r²SCAN on r²SCAN+rVV10 geometries gives a C atom (in C12H33HfN4; bonded to 3 H and C; C-C 1.53 Å; one of 3 alike) of reacted Hf(NEtMe)4 (turned into C12H33HfN4 (with H from the slab, on O)) on OH-terminated α-quartz SiO2(0001) with 9.7 OH nm⁻² as geminal silanols (coverage 0.70 per nm²) (remark: other products may be lower) a ground-state QTAIM charge of C of 0.01 e, a q_Bader(C) with the core hole (hole charge included) of -1.11 e and a change in adsorbate Bader electron population from the ground state to the core-hole state (overestimates electron transfer) of 0.07.